[HSE] defect complex of N_O and F near the interface of amorphous SiO2 on amorphous InGaZnO4, in the amorphous InGaZnO4, 1.3 Å away from interface 1 (remark: one site in one model; includes a wider rearrangement of the stack; an unsure charge correction; its depth differs with its charge; not checked against measurements): binding energy (positive if bound) relative to interstitial F 5.1 Å into the amorphous InGaZnO4 (Fermi level at the VBM of amorphous InGaZnO4) = 2.79 eV